| Formula | Symmetry | Method | Resistivity at 300 K (a) [μΩ cm] | Resistivity at 300 K (c) [μΩ cm] |
|---|---|---|---|---|
| GdRhSi3 | No. 107 | GGA-PBEsol | 29 | 47 |